First-principles data

crystal & space group & system & functional & remark & result \\
\hline
gaseous hexacarbonylmolybdenum (Mo(CO)6) & - & C atom (bonded to O and Mo; one of 6 alike), free molecule & r2SCAN ΔSCF on r2SCAN+rVV10 geometries & its lab check passed, but lacked some of these elements & C 1s core ionization energy (vacuum-level reference, calibrated using one measured peak) 293.40 eV; C 1s binding energy shift relative to C bonded to 4 H in gas-phase CH4 2.56 eV; initial-state contribution to the C 1s core-level shift relative to C bonded to 4 H in gas-phase CH4 4.15 eV; core-hole screening part of the C 1s CLS relative to C coordinated to 4 H in an isolated CH4 molecule -1.59 eV \\
reaction Sn(SiCl3)Cl3(g) + e⁻ → Sn(SiCl3)Cl2⁺(g) + Cl⁻(g) + e⁻ & - & - & B2GP-PLYP-D3(BJ)//ωB97X-D3(BJ) & not checked against measurements & thermochemical threshold Eth(0 K) 7.82 eV \\
an isolated pair of neutral Ge and Nb atoms & - & lowest electronic state found, head-on collision, by centre-of-mass energy & scalar-relativistic Hartree-Fock & not checked against measurements & distance of closest approach at 1 eV 2.057 angstrom; distance of closest approach at 3 eV 1.907 angstrom; distance of closest approach at 10 eV 1.655 angstrom; distance of closest approach at 30 eV 1.398 angstrom; distance of closest approach at 100 eV 1.105 angstrom; distance of closest approach at 300 eV 0.847 angstrom \\
hydroxylated α-Al2O3(0001), with 15.3 bridging OH per nm² & - & surface O atom (bonded to H and 2 Al, and to Ga of the adsorbate; donating 2 H bonds to O; 0.2 Å above the adsorbate-free surface's top heavy atom) beside intact adsorbed GaCl3, coverage 0.73 per nm² & r2SCAN on r2SCAN+rVV10 geometries & - & Bader charge on O in the ground state -1.43 e; final-state Bader charge of O, including the core-hole charge -1.08 e \\
aqueous oxidation of the Si-Si bond of SiH2(OH)-Si(SiH3)(GeH3)2 (a cluster model of SiGe) by HO2⁻ & - & 3 extra explicit H2O, [etchant] = 1 M, multistep oxidation pathway & PBE0-D3(BJ)/SMD//B3LYP-D4 & this method missed its lab check & ΔG‡ at 25 °C (maximum rise in G from the reactants or any prior minimum) 36.2 kJ mol⁻¹; common logarithm of the transition-state theory (TST) rate per bond per second in 1 molar etchant at 25 °C 6.4 \\
freestanding (100)-oriented monoclinic ZrO2 (P21/c) thin film with a thickness of 6 cation layers & - & each face with 2 O exchanged for NH per 28 Å² & LDA on r2SCAN+rVV10 geometries & not checked against measurements & surface energy γ (mean of both faces, relative to the crystal and free NH3 and H2O at 0 K) 2.7 J/m²; energy measured from bulk monoclinic (P21/c) and reservoirs of free NH3 and H2O at 0 K 779.7 meV per cation; ΔE_rxn of the bare slab with NH3, evolving H2O, per O exchanged for NH (negative if exothermic) 0.768 eV \\
dissociative attachment process e + HO2 → H⁻ + O2 in the gas phase & - & parent molecule: hydroperoxyl radical & CCSD(T)//ωB97X-D3(BJ) & not checked against measurements & thermochemical threshold Eth(0 K) 1.33 eV \\
rutile GeO2 & P42/mnm & vacancy of Ge next to a vacancy of O, charge -1, spin 1/2, about Cs symmetry, nucleus: Ge with 6 O at 1.75 to 1.99 Å, 4.3 Å from the atom with the most spin & DD-PBE0 on HSE06 geometries & - & CQ(⁷³Ge) 25.4 MHz; ∫(ρ↑ − ρ↓) dV over the atom's Voronoi cell -0.001 electrons \\
Σ3 (112) symmetric tilt grain boundary about the [1-10] axis in CsCl-type RuAl, with Cl substituting for Ru & - & segregant areal density 1.15 nm^-2 & PBEsol + Landauer transport & the same calculation in r2SCAN missed its lab check on pure metals' clean boundaries; may not be converged & impurity-induced excess boundary resistance (resistance × area) 0.316 fΩ m²; area-specific resistance 0.938 fΩ m²; average reflection probability R 56.2 %; area-normalized Landauer conductance 0.5986 ×10¹⁵ S/m² \\
short-circuited Pt(110)/Hf0.5Zr0.5O2(001)/Pt(110) capacitor with a polar Pca2_1 film & - & 8 cation planes thick, ordered alloy, fcc Pt strained to fit the film, abrupt single-domain model, polarization counted from cubic fluorite, polarized from bottom to top, with one O moved from the film's outermost layer into the electrode at the top interface, one per 79 Å², neutral cell & LDA on r2SCAN+rVV10 geometries & not checked against measurements; the electrode is strained by up to 5.7%; an electrode reconstructed; the defect is spread over several sites; includes a change in the film far from the defect; includes the electrode's rearranging; an unfinished lab check has two electrodes in the wrong order & O transfer energy from the film into the electrode 2.92 eV \\
amorphous InGaZnO4 & - & Zn atom (bonded to 4 O at 1.87 to 2.11 Å), defect-free, quenched sample 8 & r2SCAN with semicore states & such values missed their lab check; a learned potential made the glass; the sign means little, as η is near 1 & QCC C_Q for Zn-67 -25.2 MHz \\
fluorite CaF2 & - & Sn replacing Ca & G₀W₀@r2SCAN + r2SCAN relaxation energies & an unsure finite-size correction; the host's gap may be too narrow; not converged with the cell's size; not checked against measurements & (-2/-3) defect level above the top of the valence band 9.94 eV; (-3/-4) defect level above the top of the valence band 10.68 eV \\
bare TiN(100) & - & surface Ti atom (bonded to 5 N, and to Cl of the adsorbate; 0.1 Å below the adsorbate-free surface's top heavy atom; one of 3 alike) beside intact adsorbed BCl3, coverage 0.86 per nm² & PBEsol ΔSCF on r2SCAN+rVV10 geometries & its lab check passed, but had no case like this & XPS chemical shift of Ti 2p3/2 from the substrate component 0.03 eV \\
(101) surface of α-cristobalite SiO2 with a single-silanol density of 4.9 nm⁻² & - & surface O atom (bonded to H and Si, and to Hf of the adsorbate; level with the adsorbate-free surface's top heavy atom) beside reacted Hf(OEt)4 (turned into C8H21HfO4 (with H from the slab, on O)), surface coverage 0.61 nm⁻² & r2SCAN ΔSCF on r2SCAN+rVV10 geometries & its lab check passed, but had no case like this; other products may be lower & O 1s core-level binding energy (CLBE, from the surface's pre-adsorption vacuum level, aligned to one measured peak) 538.90 eV; XPS chemical shift of O 1s from the substrate component 0.93 eV; initial-state contribution to the substrate-referenced oxygen 1s binding-energy shift 0.76 eV; screening component of the substrate-referenced oxygen 1s binding-energy shift 0.17 eV \\
Al & Fm-3m, no. 225 & step running along the [011] direction on the (100) facet, non-reconstructed (3 -1 1) vicinal slab, 1 ML step height, 4.3 Å terrace width & LDA on rescaled PBEsol geometries & the same calculation in r2SCAN+rVV10 missed its lab check; not converged with the slab's thickness or the k-mesh & step energy per repeat unit along the edge 129 meV; step line energy 45.7 meV/Å \\
ZrHfO4 & Cmmm, no. 65 & Na replacing Zr, atoms exchanged with reservoirs of the pure elements & hybrid DFT (HSE06) & a hybrid suits this metal reservoir poorly; not checked against measurements & defect formation energy at mid-gap 7.36 eV; most stable charge state with the Fermi level at midgap -3 e; E_form at the VBM (q = +1) 11.62 eV; E_form at the VBM (q = 0) 12.15 eV; E_form at the VBM (q = -3) 15.34 eV \\